Simulation summary

- wurtzite GaN (P6_3mc, No. 186), pair made of Li replacing Ga and Zn replacing Ga, ground-state structure at each charge state q: hybrid DFT (HSE06) (remark: not checked against measurements) ΔE^f (q = -1, EF = Ev, hydrostatic, ΔV/V0 = -1.5%) 90 meV, ΔE^f (q = -1, EF = Ev, hydrostatic, ΔV/V0 = +1.5%) -101 meV, E_form(ε_biax = -2%) − E_form(ε_biax = 0), (001) plane, q = -1, EF = EV 123 meV, E_form(ε_biax = +2%) − E_form(ε_biax = 0), (001) plane, q = -1, EF = EV -374 meV, formation energy at -1% strain under [100] uniaxial stress relative to the unstrained crystal, charge state -1, energetically most favourable orientation, Fermi level at the valence band maximum -24 meV, formation energy at +1% strain under [100] uniaxial stress relative to the unstrained crystal, charge state -1, energetically most favourable orientation, Fermi level at the valence band maximum -90 meV
- HfZrO4 (Pc, No. 7), pair made of N replacing O and Ta replacing Hf, ordered alloy, lowest-energy configuration for each charge state: hybrid DFT (HSE06) (remark: the supercell may bias an open shell's anisotropy; not checked against measurements) ΔE^f (q = -1, EF = Ev, hydrostatic, ΔV/V0 = -1.5%) 24 meV, ΔE^f (q = -1, EF = Ev, hydrostatic, ΔV/V0 = +1.5%) -21 meV, E_form(ε_biax = -2%) − E_form(ε_biax = 0), (001) plane, q = -1, EF = EV -18 meV, E_form(ε_biax = +2%) − E_form(ε_biax = 0), (001) plane, q = -1, EF = EV -33 meV, formation energy change ΔE_form at the VBM for defect charge -1 (uniaxial stress ∥ [100], -1% strain) -36 meV, formation energy change ΔE_form at the VBM for defect charge -1 (uniaxial stress ∥ [100], +1% strain) 31 meV
- wurtzite AlN, pair made of Sc replacing Al and Si replacing Al, ground-state structure at each charge state q: hybrid DFT (HSE06) (remark: not checked against measurements) ΔE^f (q = -1, EF = Ev, hydrostatic, ΔV/V0 = -1.5%) 166 meV, ΔE^f (q = -1, EF = Ev, hydrostatic, ΔV/V0 = +1.5%) -175 meV, E_form(ε_biax = -2%) − E_form(ε_biax = 0), (001) plane, q = -1, EF = EV 418 meV, E_form(ε_biax = +2%) − E_form(ε_biax = 0), (001) plane, q = -1, EF = EV -602 meV, formation energy at -1% strain under [100] uniaxial stress relative to the unstrained crystal, charge state -1, energetically most favourable orientation, Fermi level at the valence band maximum 64 meV, formation energy at +1% strain under [100] uniaxial stress relative to the unstrained crystal, charge state -1, energetically most favourable orientation, Fermi level at the valence band maximum -122 meV
- monoclinic ZrO2, pair made of Ge replacing Zr and Sr replacing Zr, ground-state structure at each charge state q: hybrid DFT (HSE06) (remark: not checked against measurements) ΔE^f (q = -2, EF = Ev, hydrostatic, ΔV/V0 = -1.5%) 180 meV, ΔE^f (q = -2, EF = Ev, hydrostatic, ΔV/V0 = +1.5%) -155 meV, E_form(ε_biax = -2%) − E_form(ε_biax = 0), (001) plane, q = -2, EF = EV 293 meV, E_form(ε_biax = +2%) − E_form(ε_biax = 0), (001) plane, q = -2, EF = EV -271 meV, formation energy change ΔE_form at the VBM for defect charge -2 (uniaxial stress ∥ [100], -1% strain) 125 meV, formation energy change ΔE_form at the VBM for defect charge -2 (uniaxial stress ∥ [100], +1% strain) -125 meV